First-principles data

r²SCAN run on intermetallic Zr2GaAl2 in Fdd2 finished: number of electrons in occupied 3p states per Al atom = 2.2, DOS-weighted average of E − E_F over occupied Al 3p states = -2.80 eV
r²SCAN run on C54 TiGe2 in Fddd finished: number of electrons in occupied 3d states per Ti atom = 3.1, DOS-weighted average of E − E_F over occupied Ti 3d states = -1.74 eV, number of electrons in occupied 4s states per Ge atom = 1.4, DOS-weighted average of E − E_F over occupied Ge 4s states = -8.52 eV, number of electrons in occupied 4p states per Ge atom = 2.7, DOS-weighted average of E − E_F over occupied Ge 4p states = -3.76 eV
r²SCAN run on intermetallic LuNiGa4 in Cmcm finished: number of electrons in occupied 5d states per Lu atom = 2.3, DOS-weighted average of E − E_F over occupied Lu 5d states = -3.20 eV, number of electrons in occupied 4f states per Lu atom = 14, DOS-weighted average of E − E_F over occupied Lu 4f states = -5.36 eV, number of electrons in occupied 3d states per Ni atom = 8.9, DOS-weighted average of E − E_F over occupied Ni 3d states = -2.49 eV
r2SCAN+U run on NiCo2AsO6 in R3 finished: number of electrons in occupied 3d states per Ni atom = 8.2, Ni 3d-band center vs. VBM (occupied states) = -2.94 eV, number of electrons in occupied 3d states per Co atom = 7.2, Co 3d-band center vs. VBM (occupied states) = -2.36 eV, number of electrons in occupied 4s states per As atom = 0.7, As 4s-band center vs. VBM (occupied states) = -9.91 eV
r2SCAN+rVV10 run on PbPdH2F8 in C2/m finished: number of electrons in occupied 1s states per H atom = 0.3, H 1s-band center vs. VBM (occupied states) = -7.04 eV, number of electrons in occupied 2p states per F atom = 5.5, F 2p-band center vs. VBM (occupied states) = -3.29 eV
r²SCAN run on ordered Zr0.5Ti0.5Fe in P4/mmm finished: number of electrons in occupied 4d states per Zr atom = 3.2, DOS-weighted average of E − E_F over occupied Zr 4d states = -2.13 eV, number of electrons in occupied 3d states per Ti atom = 2.9, DOS-weighted average of E − E_F over occupied Ti 3d states = -1.77 eV, number of electrons in occupied 3d states per Fe atom = 6.8, DOS-weighted average of E − E_F over occupied Fe 3d states = -2.01 eV
r2SCAN+rVV10 run on K2ReBr2Cl4 in C2/m finished: number of electrons in occupied 3p states per Cl atom = 5.5, Cl 3p-band center vs. VBM (occupied states) = -2.90 eV
r²SCAN run on intermetallic Y2CoRhAl in Imm2 finished: number of electrons in occupied 4d states per Y atom = 2.0, DOS-weighted average of E − E_F over occupied Y 4d states = -2.21 eV, number of electrons in occupied 3d states per Co atom = 7.9, DOS-weighted average of E − E_F over occupied Co 3d states = -1.63 eV, number of electrons in occupied 4d states per Rh atom = 8.5, DOS-weighted average of E − E_F over occupied Rh 4d states = -2.65 eV
r2SCAN+U run on K3Np2O7 in P-1 finished: number of electrons in occupied 2p states per O atom = 4.6, O 2p-band center vs. VBM (occupied states) = -2.90 eV
r²SCAN run on intermetallic Pu2Pt2In in P4/mbm finished: number of electrons in occupied 5s states per In atom = 1.0, DOS-weighted average of E − E_F over occupied In 5s states = -5.63 eV, number of electrons in occupied 5p states per In atom = 1.8, DOS-weighted average of E − E_F over occupied In 5p states = -2.55 eV
r²SCAN run on intermetallic SrAg3Au2 in P6/mmm finished: number of electrons in occupied 4d states per Ag atom = 9.9, DOS-weighted average of E − E_F over occupied Ag 4d states = -4.90 eV, number of electrons in occupied 5d states per Au atom = 9.8, DOS-weighted average of E − E_F over occupied Au 5d states = -4.51 eV
r²SCAN run on uranium rhodium silicide (URh2Si2) in I4/mmm finished: number of electrons in occupied 6d states per U atom = 2.8, DOS-weighted average of E − E_F over occupied U 6d states = -3.35 eV, number of electrons in occupied 5f states per U atom = 2.9, DOS-weighted average of E − E_F over occupied U 5f states = -0.85 eV, number of electrons in occupied 4d states per Rh atom = 8.3, DOS-weighted average of E − E_F over occupied Rh 4d states = -3.57 eV
r²SCAN run on BaCuGe2 in R-3m finished: number of electrons in occupied 5p states per Ba atom = 5.9, DOS-weighted average of E − E_F over occupied Ba 5p states = -13.95 eV, number of electrons in occupied 3d states per Cu atom = 9.7, DOS-weighted average of E − E_F over occupied Cu 3d states = -3.87 eV, number of electrons in occupied 4s states per Ge atom = 1.6, DOS-weighted average of E − E_F over occupied Ge 4s states = -8.56 eV
r²SCAN run on InAlF4 in P4/mmm finished: number of electrons in occupied 5s states per In atom = 1.8, In 5s-band center vs. VBM (occupied states) = -1.18 eV, number of electrons in occupied 5p states per In atom = 0.5, In 5p-band center vs. VBM (occupied states) = -3.72 eV, number of electrons in occupied 3p states per Al atom = 0.5, Al 3p-band center vs. VBM (occupied states) = -5.76 eV
r²SCAN run on V5Mo2Al in I4/mmm finished: number of electrons in occupied 3d states per V atom = 3.9, DOS-weighted average of E − E_F over occupied V 3d states = -1.49 eV, number of electrons in occupied 4d states per Mo atom = 5.4, DOS-weighted average of E − E_F over occupied Mo 4d states = -2.21 eV, number of electrons in occupied 3p states per Al atom = 2.7, DOS-weighted average of E − E_F over occupied Al 3p states = -2.70 eV
r²SCAN run on intermetallic La2Ag2In in Cmmm finished: number of electrons in occupied 5s states per In atom = 1.2, DOS-weighted average of E − E_F over occupied In 5s states = -5.40 eV, number of electrons in occupied 5p states per In atom = 2.2, DOS-weighted average of E − E_F over occupied In 5p states = -1.54 eV
r2SCAN+U run on CoFe5(PO4)6 in R3 finished: number of electrons in occupied 2p states per O atom = 5.1, O 2p-band center vs. VBM (occupied states) = -2.96 eV
r²SCAN run on intermetallic Ba2IrZn in Amm2 finished: number of electrons in occupied 5p states per Ba atom = 6.0, DOS-weighted average of E − E_F over occupied Ba 5p states = -14.09 eV, number of electrons in occupied 5d states per Ir atom = 8.8, DOS-weighted average of E − E_F over occupied Ir 5d states = -1.84 eV, number of electrons in occupied 3d states per Zn atom = 10, DOS-weighted average of E − E_F over occupied Zn 3d states = -7.34 eV
r²SCAN run on palladium sulfide (Pd3S) in Cmcm finished: number of electrons in occupied 4d states per Pd atom = 9.2, DOS-weighted average of E − E_F over occupied Pd 4d states = -2.61 eV, number of electrons in occupied 3p states per S atom = 4.3, DOS-weighted average of E − E_F over occupied S 3p states = -5.63 eV
r²SCAN run on EuBiO2(NO3) in Cm finished: number of electrons in occupied 6p states per Bi atom = 1.4, DOS-weighted average of E − E_F over occupied Bi 6p states = -5.40 eV, number of electrons in occupied 2p states per N atom = 1.9, DOS-weighted average of E − E_F over occupied N 2p states = -10.82 eV, number of electrons in occupied 2p states per O atom = 4.5, DOS-weighted average of E − E_F over occupied O 2p states = -5.36 eV
r²SCAN run on KLi3GeO4 in P-1 finished: number of electrons in occupied 2p states per O atom = 5.2, O 2p-band center vs. VBM (occupied states) = -1.39 eV
r2SCAN+rVV10 run on mercury(II) bromide (HgBr2) in P-3m1 finished: number of electrons in occupied 5d states per Hg atom = 10, Hg 5d-band center vs. VBM (occupied states) = -5.56 eV, number of electrons in occupied 4p states per Br atom = 5.5, Br 4p-band center vs. VBM (occupied states) = -1.65 eV
r²SCAN run on VMnRuSi in F-43m finished: number of electrons in occupied 3d states per V atom = 3.8, DOS-weighted average of E − E_F over occupied V 3d states = -2.85 eV, number of electrons in occupied 3d states per Mn atom = 6.1, DOS-weighted average of E − E_F over occupied Mn 3d states = -1.65 eV, number of electrons in occupied 4d states per Ru atom = 7.5, DOS-weighted average of E − E_F over occupied Ru 4d states = -3.53 eV
r²SCAN run on cerium praseodymium promethium nitride (CePr3Pm2N6) in C2/m finished: number of electrons in occupied 5d states per Ce atom = 1.7, DOS-weighted average of E − E_F over occupied Ce 5d states = -2.88 eV, number of electrons in occupied 4f states per Ce atom = 0.9, DOS-weighted average of E − E_F over occupied Ce 4f states = -1.77 eV, number of electrons in occupied 5d states per Pr atom = 1.5, DOS-weighted average of E − E_F over occupied Pr 5d states = -2.66 eV
r²SCAN run on strontium bismuth oxide (Sr3BiO6) in R-3 finished: number of electrons in occupied 6s states per Bi atom = 0.9, DOS-weighted average of E − E_F over occupied Bi 6s states = -7.77 eV, number of electrons in occupied 6p states per Bi atom = 1.1, DOS-weighted average of E − E_F over occupied Bi 6p states = -3.18 eV, number of electrons in occupied 2p states per O atom = 5.1, DOS-weighted average of E − E_F over occupied O 2p states = -1.20 eV
r²SCAN run on yttrium cobalt germanide (YCo4Ge) in Cmmm finished: number of electrons in occupied 4p states per Ge atom = 3.3, DOS-weighted average of E − E_F over occupied Ge 4p states = -3.87 eV
r²SCAN run on strontium indium germanide (Sr2In2Ge3) in C2/m finished: number of electrons in occupied 4p states per Ge atom = 3.3, DOS-weighted average of E − E_F over occupied Ge 4p states = -1.92 eV
r²SCAN run on sodium platinum oxide (Na3PtO4) in P2/c finished: number of electrons in occupied 5d states per Pt atom = 7.4, Pt 5d-band center vs. VBM (occupied states) = -4.47 eV, number of electrons in occupied 2p states per O atom = 5.0, O 2p-band center vs. VBM (occupied states) = -2.80 eV
r²SCAN run on IrPTe in P2_13 finished: number of electrons in occupied 5p states per Te atom = 3.9, Te 5p-band center vs. VBM (occupied states) = -3.94 eV
r²SCAN run on Sr2LaSbO6 in R-3 finished: number of electrons in occupied 5p states per Sb atom = 1.1, Sb 5p-band center vs. VBM (occupied states) = -3.66 eV, number of electrons in occupied 2p states per O atom = 5.1, O 2p-band center vs. VBM (occupied states) = -1.43 eV
r2SCAN+rVV10 run on RbH2Cl in Pmmn finished: number of electrons in occupied 4p states per Rb atom = 6.0, Rb 4p-band center vs. VBM (occupied states) = -8.43 eV, number of electrons in occupied 1s states per H atom = 1.0, H 1s-band center vs. VBM (occupied states) = -4.71 eV, number of electrons in occupied 3p states per Cl atom = 5.8, Cl 3p-band center vs. VBM (occupied states) = -0.30 eV
r²SCAN run on terbium chromium carbide (Tb2Cr2C3) in C2/m finished: number of electrons in occupied 5d states per Tb atom = 2.0, number of electrons in occupied 3d states per Cr atom = 5.0, DOS-weighted average of E − E_F over occupied Cr 3d states = -2.75 eV, number of electrons in occupied 2p states per C atom = 3.2, DOS-weighted average of E − E_F over occupied C 2p states = -3.57 eV